Calculated properties

| formula | system | method | remark | result |
|---|---|---|---|---|
| otherwise clean Si(001)-2×1, with its top layer of Ge | reaction CH(CH3)2* → H* + C3H6(g) (β-hydride elimination; the group's β H atom goes to a surface Ge atom that is two bonds from its site) at the two atoms of one dimer (Ge-CH(CH3)2 and Ge-H), slab area 2.36 nm² per cell | r2SCAN+rVV10 | a state with two lone dangling bonds may have a lower, spin-polarized form | length of the new hydrogen–germanium bond in the reaction product 1.54 Å |
| Ge(100)-(2×1) with two H per dimer, one on each dimer atom | reaction BuSH → SBu* + H* (by S-H scission; BuSH = butanethiol), simulation cell cross-section 1.28 nm² | r2SCAN+rVV10 | - | d_H-Ge (new bond, product state) 1.53 Å; d_S-Ge (new bond, product state) 2.22 Å |